{"formula": "CF4* on Mo(110)", "xc": "detailed balance with unit sticking on optB88-vdW//rev-vdW-DF2", "remark": "the same calculation in rev-vdW-DF2 missed its lab check on binding energies", "log₁₀ of the desorption rate coefficient in s⁻¹ at 200 °C": 12.9, "log₁₀ of the desorption rate coefficient in s⁻¹ at 300 °C": 13.1, "log₁₀ of the desorption rate coefficient in s⁻¹ at 400 °C": 13.2}
{"formula": "NH3* on Ru(10-15)", "xc": "detailed balance with unit sticking on RPBE//rev-vdW-DF2", "remark": "the same calculation in rev-vdW-DF2 missed its lab check on binding energies", "log₁₀ of the desorption rate coefficient in s⁻¹ at 200 °C": 7.1, "log₁₀ of the desorption rate coefficient in s⁻¹ at 300 °C": 8.4, "log₁₀ of the desorption rate coefficient in s⁻¹ at 400 °C": 9.3}